First-principles data

[r2SCAN] PtHoAs in #194: elastic constant (C11) = 236 GPa, elastic constant (C12) = 152 GPa, elastic constant (C13) = 68.6 GPa, elastic constant (C33) = 151 GPa, elastic constant (C44) = 49.9 GPa
[r²SCAN+rVV10] Ag2TeS in Cmc21: elastic constant (C44) = 27.7 GPa, elastic constant (C55) = 2.2 GPa, elastic constant (C66) = 2.9 GPa
[r2SCAN] InNi2Pr in #51: elastic constant (C11) = 156 GPa, elastic constant (C12) = 67.0 GPa, elastic constant (C13) = 36.6 GPa, elastic constant (C22) = 152 GPa, elastic constant (C23) = 69.3 GPa, elastic constant (C33) = 143 GPa
[r²SCAN+U] AgV(SO4)2 in R-3: elastic constant (C15) = 1.5 GPa
[r2SCAN] Ir2NbScSb2 in #31: elastic constant (C11) = 262 GPa, elastic constant (C12) = 103 GPa, elastic constant (C13) = 115 GPa, elastic constant (C22) = 258 GPa, elastic constant (C23) = 114 GPa, elastic constant (C33) = 252 GPa
[r²SCAN+rVV10] C13H22N2O in #2: elastic constant (C44) = 5.9 GPa, elastic constant (C55) = 6.4 GPa, elastic constant (C66) = 5.0 GPa, elastic constant (C14) = 0.8 GPa, elastic constant (C15) = 1.4 GPa, elastic constant (C16) = 1.8 GPa
[r2SCAN] Er6Zn23Ge in Fm-3m: elastic constant (C11) = 134 GPa, elastic constant (C12) = 65.2 GPa, elastic constant (C44) = 57.9 GPa
[r2SCAN] Ga2PdY2 in #12: elastic constant (C11) = 129 GPa, elastic constant (C12) = 66.0 GPa, elastic constant (C13) = 59.5 GPa, elastic constant (C22) = 137 GPa, elastic constant (C23) = 69.0 GPa, elastic constant (C33) = 126 GPa